Simulation summary

Q: What does RPBE//rev-vdW-DF2 give for the surface reaction CH₃C(C)C(C)CH(ads) + O(ads) → CH₂C(C)C(C)CH(ads) + OH(ads) on Ru(101̄1) (remark: not checked against measurements)?
A: The ΔE of reaction with adsorbates at infinite separation is 0.56 eV.